Computed values

BiSbGeO5 (Cm), +0.8% uniaxial strain along [001]
functional: DFT-PBEsol
atomic volume: 14 Å³ per atom

Cd2Zn2Se3Te (Pm)
functional: DFT-r2SCAN
conduction-band effective mass: 0.10 mₑ

NbTaCN (Imm2)
functional: DFT-PBEsol
atomic volume: 11 Å³ per atom

Cd2NaCsP2 (P-3m1)
functional: DFT-r2SCAN
atomic volume: 27 Å³ per atom